{"compound": "Σ5 (310)[001] symmetric tilt coincidence-site-lattice boundary in CsCl-type RhAl with Zr occupying the Rh site", "system": "area per solute atom of 0.84 nm²", "method": "DFT-PBEsol", "remark": "not checked against measurements", "segregation energy from a substitutional site in bulk RhAl (negative if bound) (most stable site) [eV]": -2.56}